Computed values

Compound & Symmetry & System & lab value & Functional & Calculated band gap E$_g$ [eV] \\
\hline
chalcopyrite ZnSiAs2 & I-42d & - & band gap = 1.7 eV (chalcopyrite, 298 K) & HSE06@PBE & 1.77 \\
Ba2SrIrO6 & Fm-3m & - & - & LAK & 0.84 \\
GaAl$_3$As$_4$ & Amm2 & +1.5% [100] uniaxial strain & unstrained Ga0.25Al0.75As (alloy, F-43m): band gap = 2.0 eV (300 K, indirect, Schottky barrier photoresponse) & DFT (PBEsol) & 0.96 \\
RbLaAsCl & R3m & (0001) biaxial strain, ε = +1% & - & DFT (PBE) & 1.91 \\